{"compound": "Sn3Pt2", "space_group": "P6_3/mmc", "system": "Rh incorporated on the Pt sublattice (RhPt), 8.33% Rh", "method": "DFT (PBEsol)", "remark": "doubtful", "D(E) averaged from about 0.4 eV below to about 0.4 eV above E_F [states/eV per atom]": 0.307}
{"compound": "Zn2AuLaGe", "space_group": "I4mm", "method": "optB88-vdW", "D(E) averaged from about 0.4 eV below to about 0.4 eV above E_F [states/eV per atom]": 0.391}
{"compound": "CuTiGe", "space_group": "Pnma", "system": "As substituting for Ge, 12.5% As", "method": "MS-PBEl", "D(E) averaged from about 0.4 eV below to about 0.4 eV above E_F [states/eV per atom]": 0.600}
{"compound": "CoVSrP2", "space_group": "I-4m2", "system": "Cu incorporated on the Co sublattice (Cu_Co), 1 in 5", "method": "DFT (r2SCAN)", "D(E) averaged from about 0.4 eV below to about 0.4 eV above E_F [states/eV per atom]": 0.550, "spin polarization near the Fermi level [%]": -5.06, "total magnetization of the cell [Bohr magnetons]": 9.575, "max. atomic spin moment m_s [Bohr magnetons]": 1.260}
{"compound": "Nb3ZrMg4N8", "space_group": "R-3m", "system": "neutral Zr-on-Mg antisite (ZrMg) (site 1 of 2), 32-atom cell", "method": "hybrid DFT (HSE06)", "D(E) averaged from about 0.4 eV below to about 0.4 eV above E_F [states/eV per atom]": 0.255}
{"compound": "InSnSb", "space_group": "P3m1", "method": "SOGGA11", "D(E) averaged from about 0.4 eV below to about 0.4 eV above E_F [states/eV per atom]": 0.412}
{"compound": "orthorhombic molybdenum hemicarbide", "method": "LDA+SOC", "D(E) averaged from about 0.4 eV below to about 0.4 eV above E_F [states/eV per atom]": 0.587}
{"compound": "Ga3InAu4Sr2", "space_group": "P-4m2", "system": "neutral vacancy on the Au sublattice (VAu) (site 3 of 3), 30-atom cell", "method": "DFT (r2SCAN)", "D(E) averaged from about 0.4 eV below to about 0.4 eV above E_F [states/eV per atom]": 0.437}